Simulation summary

Formula & Symmetry & Functional & Result \\
\hline
Y$_{3}$MgCu$_{2}$ & P4/mmm & r²SCAN & unscreened plasma energy of the conduction electrons 3.90 eV; minimum unscreened ħω_p over polarizations 3.19 eV; energy of the lowest plasmon mode 11.99 eV; plasmonic FOM (−Re ε/Im ε) at 633 nm 0.42; α$_{s}$ (opaque sample) 40 %; visible light transmittance of a 10 nm film 37 % \\
Mg6Rh2Au & P-3m1 & r²SCAN & unscreened plasma energy of the conduction electrons 5.28 eV; minimum unscreened ħω_p over polarizations 4.97 eV; energy of the lowest plasmon mode 12.25 eV; plasmonic FOM (−Re ε/Im ε) at 633 nm 0.22; α$_{s}$ (opaque sample) 34 %; visible light transmittance of a 10 nm film 29 % \\
Pd$_{2}$Au$_{6}$Bi & C2/m & r²SCAN & unscreened plasma energy of the conduction electrons 5.08 eV; minimum unscreened ħω_p over polarizations 4.34 eV; plasmonic FOM (−Re ε/Im ε) at 633 nm 0.56; α$_{s}$ (opaque sample) 32 %; visible light transmittance of a 10 nm film 28 %; width of the photon-energy range with hyperbolic dispersion 0.00 eV \\
DyPtAl & Pnma & r²SCAN & unscreened plasma energy of the conduction electrons 3.60 eV; minimum unscreened ħω_p over polarizations 2.86 eV; energy of the lowest plasmon mode 15.27 eV; plasmonic FOM (−Re ε/Im ε) at 633 nm 0.21; α$_{s}$ (opaque sample) 41 %; visible light transmittance of a 10 nm film 31 % \\
Rh$_{2}$HfGe & I4/mmm & r²SCAN & unscreened plasma energy of the conduction electrons 2.87 eV; minimum unscreened ħω_p over polarizations 1.84 eV; energy of the lowest plasmon mode 17.76 eV; α$_{s}$ (opaque sample) 47 %; visible light transmittance of a 10 nm film 20 %; width of the photon-energy range with hyperbolic dispersion 0.00 eV \\
CaPt4P2 & P42/mnm & r²SCAN & unscreened plasma energy of the conduction electrons 3.62 eV; minimum unscreened ħω_p over polarizations 3.57 eV; energy of the lowest plasmon mode 16.90 eV; plasmonic FOM (−Re ε/Im ε) at 633 nm 0.20; α$_{s}$ (opaque sample) 42 %; visible light transmittance of a 10 nm film 29 % \\
LiV2B6 & P6/mmm & r²SCAN & unscreened plasma energy of the conduction electrons 4.18 eV; minimum unscreened ħω_p over polarizations 2.94 eV; plasmonic FOM (−Re ε/Im ε) at 633 nm 0.30; α$_{s}$ (opaque sample) 39 %; visible light transmittance of a 10 nm film 23 %; width of the photon-energy range with hyperbolic dispersion 0.00 eV \\
NiCu$_{5}$Au$_{6}$ & Immm & r²SCAN & unscreened plasma energy of the conduction electrons 6.99 eV; minimum unscreened ħω_p over polarizations 6.80 eV; plasmonic FOM (−Re ε/Im ε) at 633 nm 1.0; α$_{s}$ (opaque sample) 26 %; visible light transmittance of a 10 nm film 35 %; width of the photon-energy range with hyperbolic dispersion 0.00 eV \\
Sc$_{6}$Mg$_{2}$C & Fm$\bar{3}$m & r²SCAN & unscreened plasma energy of the conduction electrons 1.63 eV; energy of the lowest plasmon mode 12.04 eV; plasmonic FOM (−Re ε/Im ε) at 633 nm 0.17; α$_{s}$ (opaque sample) 47 %; visible light transmittance of a 10 nm film 40 %; average interband dielectric loss factor ε″ over the 800–2500 nm band 35 \\
YRuP & P-62m & r²SCAN & unscreened plasma energy of the conduction electrons 3.95 eV; minimum unscreened ħω_p over polarizations 1.25 eV; energy of the lowest plasmon mode 18.23 eV; interband absorption onset energy 0.42 eV; α$_{s}$ (opaque sample) 49 %; visible light transmittance of a 10 nm film 27 % \\
Ti2Rh3Zn & P-3m1 & r²SCAN & unscreened plasma energy of the conduction electrons 2.62 eV; energy of the lowest plasmon mode 12.92 eV; α$_{s}$ (opaque sample) 47 %; visible light transmittance of a 10 nm film 21 %; width of the photon-energy range with hyperbolic dispersion 0.00 eV; average interband dielectric loss factor ε″ over the 800–2500 nm band 29 \\
Ag$_{8}$In$_{2}$Ga$_{3}$ & P2/m & r²SCAN & unscreened plasma energy of the conduction electrons 5.55 eV; minimum unscreened ħω_p over polarizations 5.02 eV; energy of the lowest plasmon mode 9.34 eV; plasmonic FOM (−Re ε/Im ε) at 633 nm 1.1; α$_{s}$ (opaque sample) 21 %; visible light transmittance of a 10 nm film 21 % \\
PdSn$_{4}$ & P4/nbm & r²SCAN & unscreened plasma energy of the conduction electrons 5.43 eV; energy of the lowest plasmon mode 13.30 eV; plasmonic FOM (−Re ε/Im ε) at 633 nm 0.84; α$_{s}$ (opaque sample) 25 %; visible light transmittance of a 10 nm film 16 %; width of the photon-energy range with hyperbolic dispersion 0.00 eV \\
CaAuIn & P6$_{3}$/mmc & r²SCAN & unscreened plasma energy of the conduction electrons 5.57 eV; minimum unscreened ħω_p over polarizations 5.10 eV; energy of the lowest plasmon mode 10.39 eV; plasmonic FOM (−Re ε/Im ε) at 633 nm 0.31; α$_{s}$ (opaque sample) 35 %; visible light transmittance of a 10 nm film 30 % \\
Rh4SnAs3 & Imm2 & r²SCAN & unscreened plasma energy of the conduction electrons 3.16 eV; minimum unscreened ħω_p over polarizations 2.90 eV; energy of the lowest plasmon mode 20.14 eV; α$_{s}$ (opaque sample) 47 %; visible light transmittance of a 10 nm film 24 %; width of the photon-energy range with hyperbolic dispersion 0.00 eV \\
Rh$_{4}$Ir$_{5}$ & Immm & r²SCAN & unscreened plasma energy of the conduction electrons 8.59 eV; minimum unscreened ħω_p over polarizations 8.21 eV; plasmonic FOM (−Re ε/Im ε) at 633 nm 0.81; α$_{s}$ (opaque sample) 18 %; visible light transmittance of a 10 nm film 9 %; width of the photon-energy range with hyperbolic dispersion 0.00 eV \\
Hf2ZrBi & P21/m & r²SCAN & unscreened plasma energy of the conduction electrons 3.09 eV; minimum unscreened ħω_p over polarizations 2.08 eV; energy of the lowest plasmon mode 16.29 eV; α$_{s}$ (opaque sample) 48 %; visible light transmittance of a 10 nm film 28 %; width of the photon-energy range with hyperbolic dispersion 0.00 eV \\
ZrNbIr6 & P4/mmm & r²SCAN & unscreened plasma energy of the conduction electrons 5.73 eV; energy of the lowest plasmon mode 13.55 eV; α$_{s}$ (opaque sample) 40 %; visible light transmittance of a 10 nm film 12 %; width of the photon-energy range with hyperbolic dispersion 0.00 eV; average interband dielectric loss factor ε″ over the 800–2500 nm band 32 \\
Ni$_{2}$HfGe & Cmcm & r²SCAN & unscreened plasma energy of the conduction electrons 3.96 eV; minimum unscreened ħω_p over polarizations 2.61 eV; energy of the lowest plasmon mode 18.33 eV; α$_{s}$ (opaque sample) 45 %; visible light transmittance of a 10 nm film 21 %; width of the photon-energy range with hyperbolic dispersion 0.00 eV \\
Sr2Rh12Si7 & P-6 & r²SCAN & unscreened plasma energy of the conduction electrons 2.05 eV; minimum unscreened ħω_p over polarizations 1.74 eV; energy of the lowest plasmon mode 17.68 eV; plasmonic FOM (−Re ε/Im ε) at 633 nm 0.08; α$_{s}$ (opaque sample) 42 %; visible light transmittance of a 10 nm film 23 % \\
ScZr2AuN & P4/mmm, #123 & r²SCAN & unscreened plasma energy of the conduction electrons 3.21 eV; minimum unscreened ħω_p over polarizations 2.32 eV; energy of the lowest plasmon mode 13.54 eV; α$_{s}$ (opaque sample) 49 %; visible light transmittance of a 10 nm film 21 %; width of the photon-energy range with hyperbolic dispersion 0.00 eV \\
ScRhPdAl & F$\bar{4}$3m & r²SCAN & unscreened plasma energy of the conduction electrons 5.61 eV; energy of the lowest plasmon mode 13.76 eV; plasmonic FOM (−Re ε/Im ε) at 633 nm 0.44; α$_{s}$ (opaque sample) 43 %; visible light transmittance of a 10 nm film 46 %; average interband dielectric loss factor ε″ over the 800–2500 nm band 18 \\
W2RhPt & P4/mmm & r²SCAN & unscreened plasma energy of the conduction electrons 6.38 eV; minimum unscreened ħω_p over polarizations 4.86 eV; energy of the lowest plasmon mode 14.12 eV; α$_{s}$ (opaque sample) 36 %; visible light transmittance of a 10 nm film 12 %; width of the photon-energy range with hyperbolic dispersion 0.00 eV \\
Ba$_{2}$Ni$_{2}$Si & R$\bar{3}$m & r2SCAN+rVV10 & unscreened plasma energy of the conduction electrons 3.52 eV; minimum unscreened ħω_p over polarizations 1.60 eV; energy of the lowest plasmon mode 9.95 eV; plasmonic FOM (−Re ε/Im ε) at 633 nm 0.07; α$_{s}$ (opaque sample) 48 %; visible light transmittance of a 10 nm film 38 % \\